Computed values

ordered Ge$_{0.5625}$Si$_{0.4375}$ [Cm]
functional: EV93
calculated largest gap near E$_{F}$: 0.865 eV
calculated energy gap between occupied and unoccupied states: 0.865 eV

CaMgSc$_{4}$O$_{8}$ [R3m], point defect $\mathrm{Ba_{Ca}}$, 1 out of 4
functional: r²SCAN0
calculated largest gap near E$_{F}$: 6.354 eV
calculated energy gap between occupied and unoccupied states: 6.354 eV

K$_{2}$PbZrTe$_{4}$ [P2/m]
functional: r2SCAN
calculated largest gap near E$_{F}$: 0.465 eV
calculated energy gap between occupied and unoccupied states: 0.465 eV

Ni$_{2}$P$_{2}$O$_{7}$ [C2/m], point defect $\mathrm{v_{O}}^{0}$ (site 3 of 3), calculated in a cell of 33 atoms
functional: DD-r²SCANH
remark: not the ground state
calculated largest gap near E$_{F}$: 4.800 eV
calculated energy gap between occupied and unoccupied states: 4.800 eV
total spin moment per cell: 12 Bohr magnetons
largest on-site spin moment: 1.816 Bohr magnetons